an O vacancy with added H near the interface of amorphous HfO2 on amorphous InGaZnO4 (0.0 Å into the amorphous HfO2 from interface 1) was studied in hybrid DFT (HSE06) (remark: one site in one model; includes a wider rearrangement of the stack; a lower structure may be missing; the passivant doesn't stay bonded at the defect; its depth differs with its charge; not checked against measurements), where its Eb (positive if bound) vs. interstitial H 5.6 Å into amorphous HfO2, EF at the valence band maximum of amorphous InGaZnO4 equals 0.07 eV, its energy to release H to an interstitial site 5.6 Å into amorphous HfO2, Fermi level at mid-gap of amorphous InGaZnO4 equals 0.07 eV and its EB, positive when bound, relative to interstitial H 5.6 Å deep in amorphous HfO2, EF = E_CBM of amorphous InGaZnO4 equals 0.07 eV.